Simulation summary

crystal & space group & system & theory & remark & result \\
\hline
glaserite-type K$_3$ErV$_2$O$_8$ & No. 164 & - & PBEsol & - & maximum spin magnetic moment on a single atom 2.884 μB \\
CmO$_2$ & No. 225 & - & rMS-RPBEl & - & maximum spin magnetic moment on a single atom 6.276 μB \\
ZrVF$_6$ & No. 139 & - & r²SCANh & - & maximum spin magnetic moment on a single atom 2.686 μB \\
Cu$_2$MnGeS$_2$Te$_2$ & No. 5 & - & r2SCAN & - & maximum spin magnetic moment on a single atom 4.328 μB \\
diaboleite (H$_4$Pb$_2$CuO$_4$Cl$_2$) & - & - & r2SCAN & - & maximum spin magnetic moment on a single atom 0.671 μB; median photon energy of the optical transitions 7.397 eV \\
KMn$_2$S$_2$ & No. 139 & - & LDA & doubtful: the result may owe much to the strain of another method's geometry & maximum spin magnetic moment on a single atom 1.965 μB \\
Eu$_2$SiN$_2$O$_2$ & No. 164 & P = 2 GPa & r2SCAN & - & maximum spin magnetic moment on a single atom 5.872 μB \\
BaCoO$_2$ & No. 67 & ε$_{biax}$ = +1.5% in the (010) plane & HSE06 & - & maximum spin magnetic moment on a single atom 2.615 μB \\
BaSrCo4O8 & P-3 & +3% uniaxial strain along [0001] & HSE06 & - & maximum spin magnetic moment on a single atom 2.914 μB \\
zircon GdVO$_4$ & - & (100) biaxial strain, ε$_∥$ = +1.5%, ε$_⊥$ = 0 & HSE06 & - & maximum spin magnetic moment on a single atom 6.846 μB \\
CsKMnCl$_4$Br$_2$ & No. 119 & - & PBEsol+U & - & maximum spin magnetic moment on a single atom 3.576 μB \\
CoPt$_2$Pd & No. 123 & parallel spin alignment & WC & - & maximum spin magnetic moment on a single atom 2.071 μB \\